Crystal, Theory, Result
I-42d SiO2(001) on F-43m AlP(100), r2SCAN+rVV10, minimum interfacial distance 1.72 Å
Im-3m Fe(110)/Fd-3m MgAl2O4(110) interface, r2SCAN+rVV10, minimum interfacial distance 1.99 Å; interface dipole (ID) 1.28 eV
Pm-3m YMg(110)/F-43m ZnS(110) interface, r2SCAN+rVV10, minimum interfacial distance 2.77 Å; interface dipole (ID) -0.410 eV
P-6m2 ZrTe(10-10)/Fm-3m NaBr(100) interface, r2SCAN+rVV10, minimum interfacial distance 3.66 Å; interface dipole (ID) -0.0203 eV
"Pm-3m Fe4N(100)/F-43m AlSb(100) interface, fit 2", r2SCAN+rVV10, minimum interfacial distance 2.42 Å; interface dipole (ID) -0.539 eV
Fddd TiSi2(010)/R-3c TeO3(0001) interface, r2SCAN+rVV10, minimum interfacial distance 1.61 Å; interface dipole (ID) -3.20 eV
Fm-3m Ni(111) on P-3m1 MgBr2(0001), r2SCAN+rVV10, minimum interfacial distance 2.87 Å; interface dipole (ID) 1.29 eV
Fm-3m Ag(100)/Pm-3m SrTiO3(100) interface, r2SCAN+rVV10, minimum interfacial distance 2.43 Å; interface dipole (ID) 0.341 eV
Pm-3m NiAl(111) on R-3c LaAlO3(0001), r2SCAN+rVV10, minimum interfacial distance 1.77 Å; interface dipole (ID) 1.47 eV
I4/mcm CuAl2(211)/F-43m GaP(100) interface, r2SCAN+rVV10, minimum interfacial distance 2.27 Å; interface dipole (ID) -1.79 eV
Pnma Co2Si(001)/Pmn21 Cu3AsS4(010) interface, r2SCAN+rVV10, minimum interfacial distance 2.13 Å; interface dipole (ID) -0.155 eV
Pbam Y4C5(010)/Fm-3m Na2O(110) interface, r2SCAN+rVV10, minimum interfacial distance 2.03 Å; interface dipole (ID) 1.64 eV
Pm-3m FeCo(110)/P63mc BeO(10-10) interface, r2SCAN+rVV10, minimum interfacial distance 2.03 Å; interface dipole (ID) 1.04 eV
Cmcm SrSn(111)/R-3 BaSnF6(11-20) interface, r2SCAN+rVV10, minimum interfacial distance 2.43 Å; interface dipole (ID) -0.114 eV
Pm-3m TbZn(110) on F-43m BP(110), r2SCAN+rVV10, minimum interfacial distance 2.26 Å; interface dipole (ID) -1.92 eV
Pnma TiSi(210)/P42/mnm MgSb2O6(101) interface, r2SCAN+rVV10, minimum interfacial distance 1.71 Å; interface dipole (ID) -1.37 eV
"P-3m1 PtSe2(0001)/R-3m KLaTe2(0001) interface, fit 2", r2SCAN+rVV10, minimum interfacial distance 3.26 Å; interface dipole (ID) 2.32 eV
Pm-3m ScPd3(100)/Fm-3m KBr(100) interface, r2SCAN+rVV10, minimum interfacial distance 2.89 Å; interface dipole (ID) 1.67 eV
"Fm-3m Al(111)/R-3m B(10-11) interface, fit 3", r2SCAN+rVV10, minimum interfacial distance 2.16 Å
"P63/mmc PdTe(10-10)/Pm-3m BaZrO3(100) interface, fit 2", r2SCAN+rVV10, minimum interfacial distance 2.05 Å; interface dipole (ID) 2.42 eV
"Fm-3m Cu(110)/Fm-3m SrS(100) interface, fit 2", r2SCAN+rVV10, minimum interfacial distance 2.41 Å; interface dipole (ID) 2.05 eV
Im-3m W(110)/C2/m ZnV2O6(201) interface, r2SCAN+rVV10, minimum interfacial distance 2.01 Å; interface dipole (ID) -1.17 eV
R-3m Sb(0001)/Fm-3m HgF2(111) interface, r2SCAN+rVV10, minimum interfacial distance 2.02 Å; interface dipole (ID) -1.43 eV
P-3m1 PdTe2(0001)/R3m ZrCl2(0001) interface, r2SCAN+rVV10, minimum interfacial distance 3.57 Å; interface dipole (ID) 0.720 eV
Fm-3m BaO(100)/Fd-3m La2Sn2O7(100) interface, r2SCAN+rVV10, minimum interfacial distance 2.00 Å
P63/mmc NiSb(10-10)/I41/a CaWO4(001) interface, r2SCAN+rVV10, minimum interfacial distance 3.02 Å; interface dipole (ID) -0.106 eV
Fm-3m Ag(111)/F-43m GaSb(111)A interface, r2SCAN+rVV10, minimum interfacial distance 2.71 Å; interface dipole (ID) 0.535 eV
"Pm-3m BaNbO3(111)/R-3c AlF3(0001) interface, fit 4", r2SCAN+rVV10, minimum interfacial distance 2.08 Å; interface dipole (ID) -1.50 eV
"Im-3m Mo(100)/Fm-3m MgO(100) interface, fit 2", r2SCAN+rVV10, minimum interfacial distance 2.32 Å; interface dipole (ID) 2.70 eV
"P63/mmc TaS2(0001)/P63mc GaN(0001)A interface, fit 2", r2SCAN+rVV10, minimum interfacial distance 1.62 Å; interface dipole (ID) 1.11 eV
I41/amd Mo2N(100) on P4mm BaTiO3(210), r2SCAN+rVV10, minimum interfacial distance 1.98 Å; interface dipole (ID) 0.790 eV
P63/mmc NiSb(10-11) on F-43m ZnS(110), r2SCAN+rVV10, minimum interfacial distance 2.17 Å; interface dipole (ID) -0.233 eV